Computed values

formula  symmetry  functional  remark  mean electron effective mass [electron masses]
Cu1 O1 Sc1 Te1  P4/nmm, no. 129  PBEsol  -  1.43
Mg1 Sr2 Te3  P-3m1, no. 164  LDA  -  0.34
KGeTaO5  C2/c  v2-sregTM  -  0.72
As2 Mg1  I4₁22, no. 98  r2SCAN  -  0.16
Au1 F6 Sb1  R-3, no. 148  HSE06  -  0.60
NaIrS2  R-3m  LDA  -  0.34
CaMnS2O8  C2/m  r2SCAN  -  2.14
SrPbLaTaO6  Cm  PBEsol  -  0.88
O6 Sn1 Ti2  P-31m, no. 162  PBEsol  -  0.77
Be1 Ge1 Os1  I4mm, no. 107  r2SCAN  -  0.47
Ga2Al2PSbAs2  Fmm2  LDA  -  0.13
K1 N2 Ta1  I-42d, no. 122  PBEsol  -  0.58
ordered Ge₀.₂Si₀.₈C  I-4, no. 82  r2SCAN  doubtful  0.29
F6 S1 Sr1  C2, no. 5  PBEsol  doubtful  2.70
Ge1 Sb4 Si1 Zn2  I-4, no. 82  r2SCAN  -  0.14
Ca1 Hf2 N4 Sr1  P4mm, no. 99  PBEsol  doubtful  0.30
Ca1 Nb1 O6 Sb1  Cm, no. 8  MS1  doubtful  0.73
Al2Ga2SiO8  C2/m  r2SCAN  -  0.40
Cd4 Hg1 Se6 Zn1  P1, no. 1  r2SCAN  -  0.08
Al1 H4 Na1  Cmcm, no. 63  GAM  -  0.90
CdGaAlSeS2Te  P1  HISS  -  0.23
Ag1 Ba1 I3  C2/m, no. 12  r2SCAN+D4  -  0.39
Cr1 Rb1 S2  R3m, no. 160  r2SCAN  -  0.58
Cd1 Se2 Te4 Zn5  P3m1, no. 156  MVS  -  0.22